Calculated properties

| Crystal | Space group | Case | Method | Remark | Result |
|---|---|---|---|---|---|
| Y2PTe | R-3m | (11-20) surface, 4.1 Å film | GAM | doubtful: it includes the strain energy of another functional's geometry | surface energy σ 0.81 J/m² |
| La3IrSn3Ge2 | P-62m | - | DFT-r2SCAN | - | DOS within ~0.2 eV of E_F 0.554 states/eV per atom |
| TiRu6Si5 | C2/m | neutral Si vacancy (site 1 of 3), 36-atom simulation cell | DFT-r2SCAN | - | DOS within ~0.4 eV of E_F 0.203 states/eV per atom |
| ZrAg4 | - | slab cut parallel to the (110) plane, approximately 14 Å thick, {210} in cubic notation, with zinc replacing the outermost silver | DFT-HSE06 | - | DOS within ~0.2 eV of E_F 0.223 states/eV per atom |